Computed values

Task: estimate the r2SCAN+rVV10 result for trisilylamine adsorbed on chlorinated monoclinic HfO2(-111), with 2.3 terminal Cl and 6.9 bridging Cl per nm² (coverage 0.76 per nm², intact).
Answer: deformation energy of the surface 0.00 eV, deformation energy of the adsorbate 0.01 eV, interaction energy of the deformed adsorbate and surface -0.45 eV and nonlocal dispersion term of the adsorption energy -0.33 eV

Task: estimate the r2SCAN+rVV10 result for HNEtMe adsorbed on bare α-Al2O3(0001) (coverage 0.73 per nm², intact).
Answer: deformation energy of the surface 0.36 eV, deformation energy of the adsorbate 0.07 eV, interaction energy of the deformed adsorbate and surface -2.70 eV and nonlocal dispersion term of the adsorption energy -0.33 eV

Task: estimate the r2SCAN+rVV10 result for NH3 adsorbed on AlN(10-10), with one NH2 on each top Al and one H on each top N (coverage 1.08 per nm², intact).
Answer: deformation energy of the surface 0.04 eV, deformation energy of the adsorbate 0.00 eV, interaction energy of the deformed adsorbate and surface -0.40 eV, nonlocal dispersion term of the adsorption energy -0.11 eV, zero-point energy change on adsorption 0.06 eV and highest harmonic wavenumber of the adsorbate 3577 cm-1

Q: What does r2SCAN+rVV10 give for benzaldehyde adsorbed on bare RuO2(110) (coverage 0.85 per nm², intact) (remark: the slab's magnetism is unchecked; the slab's magnetism is probably much exaggerated)?
A: The deformation energy of the surface is 0.13 eV, the deformation energy of the adsorbate is 0.13 eV, the interaction energy of the deformed adsorbate and surface is -2.23 eV and the nonlocal dispersion term of the adsorption energy is -0.65 eV.

Q: What does r2SCAN+rVV10 give for SOCl2 on an initially clean (100) surface of TiN (associative (non-dissociative) adsorption at 0.86 nm⁻²) (remark: partly dissociated, with a bond stretched by over 18%; at best metastable, as a reacted form is lower in r2SCAN+rVV10)?
A: The deformation energy of the surface is 0.86 eV, the deformation energy of the adsorbate is 2.32 eV, the interaction energy of the deformed adsorbate and surface is -7.38 eV, the nonlocal dispersion term of the adsorption energy is -0.43 eV, the zero-point energy change on adsorption is -0.01 eV and the highest harmonic wavenumber of the adsorbate is 911 cm-1.

Q: What does r2SCAN+rVV10 give for RuO4 adsorption complex on hydroxylated wz-ZnO(10-10) (3.0 terminal OH/nm², 3.0 bridging OH/nm², 3.0 H2O/nm²) (associative (non-dissociative) adsorption at 0.75 nm⁻²)?
A: The deformation energy of the surface is 0.02 eV, the deformation energy of the adsorbate is 0.01 eV, the interaction energy of the deformed adsorbate and surface is -0.66 eV, the nonlocal dispersion term of the adsorption energy is -0.30 eV, the zero-point energy change on adsorption is 0.01 eV and the highest harmonic wavenumber of the adsorbate is 981 cm-1.

Q: What does r2SCAN+rVV10 give for Si2H6 adsorbed on β-Si3N4(0001) with 6.0 NH2 and 6.0 NH per nm² (coverage 0.67 per nm², intact)?
A: The deformation energy of the surface is 0.03 eV, the deformation energy of the adsorbate is 0.02 eV, the interaction energy of the deformed adsorbate and surface is -0.39 eV and the nonlocal dispersion term of the adsorption energy is -0.27 eV.

Task: estimate the r2SCAN+rVV10 result for atomic F adsorbed on fluorinated rutile TiO2(110), with 5.2 terminal F and 5.2 bridging F per nm² (adsorbate density 0.87 nm^-2) (remark: the surface is metastable, as it has a lower form; a bond of the surface opens).
Answer: deformation energy of the surface 3.55 eV, interaction energy of the deformed adsorbate and surface -5.61 eV, nonlocal dispersion term of the adsorption energy 0.06 eV, zero-point energy change on adsorption 0.06 eV and highest harmonic wavenumber of the adsorbate 772 cm-1

Task: estimate the r2SCAN+rVV10 result for HNMe2 adsorbed on amorphous SiO2 with 4.1 OH per nm² (coverage 0.69 per nm², intact) (remark: one small patch, and a learned potential made the glass; the surface is metastable, as it has a lower form; at best metastable, as a reacted form is lower in r2SCAN+rVV10).
Answer: deformation energy of the surface 0.34 eV, deformation energy of the adsorbate 0.02 eV, interaction energy of the deformed adsorbate and surface -1.32 eV and nonlocal dispersion term of the adsorption energy -0.20 eV

Q: What does r2SCAN+rVV10 give for AlMe3 adsorbed on Pt(111), with a quarter layer of O in fcc hollows (2×2) (associative (non-dissociative) adsorption at 0.94 nm⁻²) (remark: at best metastable, as a reacted form is lower in r2SCAN+rVV10)?
A: The deformation energy of the surface is 0.01 eV, the deformation energy of the adsorbate is 0.13 eV, the interaction energy of the deformed adsorbate and surface is -1.10 eV and the nonlocal dispersion term of the adsorption energy is -0.56 eV.

Q: What does r2SCAN+rVV10 give for AlMe2Cl adsorbed on fluorinated bixbyite In2O3(111), with 10.1 F per nm² (associative (non-dissociative) adsorption at 0.56 nm⁻²) (remark: one of several forms of this termination; a bond of the surface opens)?
A: The deformation energy of the surface is 1.23 eV, the deformation energy of the adsorbate is 0.98 eV, the interaction energy of the deformed adsorbate and surface is -4.72 eV and the nonlocal dispersion term of the adsorption energy is -0.37 eV.

Q: What does r2SCAN+rVV10 give for SiH3(NEt2) adsorbed on bare cubic TaN(100), distorted (associative (non-dissociative) adsorption at 0.65 nm⁻²) (remark: the thin slab distorts; the surface is metastable, as it has a lower form; at best metastable, as a reacted form is lower in r2SCAN+rVV10)?
A: The deformation energy of the surface is 0.54 eV, the deformation energy of the adsorbate is 2.58 eV, the interaction energy of the deformed adsorbate and surface is -5.46 eV and the nonlocal dispersion term of the adsorption energy is -0.68 eV.

Q: What does r2SCAN+rVV10 give for dicobalt hexacarbonyl tert-butylacetylene adsorbed on bare Ir(111) (coverage 0.63 per nm², intact) (remark: at best metastable, as a reacted form is lower in r2SCAN+rVV10)?
A: The deformation energy of the surface is 0.22 eV, the deformation energy of the adsorbate is 1.67 eV, the interaction energy of the deformed adsorbate and surface is -3.30 eV and the nonlocal dispersion term of the adsorption energy is -1.23 eV.

Q: What does r2SCAN+rVV10 give for H2S/Cl-covered GaN(0001), 3 Cl per 4 top Ga (associative (non-dissociative) adsorption at 0.95 nm⁻²) (remark: the slab has an unscreened polarization field; a bond of the surface opens)?
A: The deformation energy of the surface is 1.52 eV, the deformation energy of the adsorbate is 0.02 eV, the interaction energy of the deformed adsorbate and surface is -1.99 eV, the nonlocal dispersion term of the adsorption energy is -0.19 eV, the zero-point energy change on adsorption is 0.11 eV and the highest harmonic wavenumber of the adsorbate is 2491 cm-1.

Task: estimate the r2SCAN+rVV10 result for Zr(NMe2)4 adsorbed on Si(100)-(2×1), with one F on each dimer atom (associative (non-dissociative) adsorption at 0.85 nm⁻²) (remark: at best metastable, as a reacted form is lower in r2SCAN+rVV10).
Answer: deformation energy of the surface 2.50 eV, deformation energy of the adsorbate 1.41 eV, interaction energy of the deformed adsorbate and surface -5.41 eV and nonlocal dispersion term of the adsorption energy -0.79 eV

Task: estimate the r2SCAN+rVV10 result for MgCp2 adsorbed on Ge(100)-(2×1), with one H on each dimer atom (coverage 0.78 per nm², intact).
Answer: deformation energy of the surface 0.00 eV, deformation energy of the adsorbate 0.00 eV, interaction energy of the deformed adsorbate and surface -0.50 eV and nonlocal dispersion term of the adsorption energy -0.40 eV